First-principles data

HSE12 predicts that the (010) monoclinic Hg2STe3Zn2 surface [Cm, monoclinic] (8.7 Å thick layer) has an electron affinity χ of 3.79 eV.
r2SCAN predicts that monoclinic Lu3O4P4YZn4 [Pm, monoclinic] has a formation energy per atom of -2.06 eV atom⁻¹.
SevenNet-l3i5+D3(BJ) (machine-learned potential) predicts that neutral Li on the Na site in trigonal H6LiNa2Rh [P-3m1, trigonal] (60-atom simulation cell, with respect to the elemental phases) has a defect formation enthalpy ΔHf of -0.05 eV.
PBEsol gives Sn replacing Co in CaF2-type cobalt disilicide (sublattice concentration 1/8) a substitutional energy of 4.07 eV.